Calculated properties

Formula; Space group; System; Method; Remark; Result
reaction Ru(dmbd)(CO)3* + O* → Ru(CH3C(CH)C(CH2)CH3)(CO)3* + OH* on Ru(10-11); -; dmbd: 2,3-dimethylbutadiene; RPBE//rev-vdW-DF2; this method puts whole depositions too far uphill; reaction energy with each species adsorbed separately 0.07 eV
dissociative ionization of gaseous COF2 into CF2 + O⁺ + 2 e⁻ by electron impact; -; -; r2SCAN-D4//ωB97X-D3(BJ); not checked against measurements; minimum energy thermochemically required for the reaction at 0 K 20.67 eV
elementary step AlH2* + CuCl* → AlH2Cl* + Cu* on Al-terminated θ-CuAl2(001); -; -; optB88-vdW//rev-vdW-DF2; "this method puts whole depositions too far uphill; the surface itself rearranges"; reaction energy with each species adsorbed separately -0.03 eV
3C-SiC; F-43m; Hf on C's site, charge +2, Hf relaxed off the site, like an interstitial beside a vacancy, no free-carrier scattering, 1e20 defects/cm³; PBEsol (partly with r2SCAN force constants) + T-matrix and Boltzmann transport; "the same calculation in r2SCAN missed its lab check on dopants that give free carriers; the defect's scattering is probably a little low; may not be converged in the phonon mesh; from a small supercell, whose images affect the defect strongly"; lattice thermal conductivity at 300 K with defect scattering from force-constant changes only 173 W/m-K